Q: What does r2SCAN give for In$_{2}$Al$_{2}$P$_{2}$AsSb (Pmm2, no. 25) (remark: doubtful: it includes the strain energy of another functional's geometry)?
A: The excess enthalpy over a mechanical mixture of Pmm2 In$_{4}$P$_{2}$AsSb and Pmm2 Al$_{4}$P$_{2}$AsSb is 13.78 meV/atom.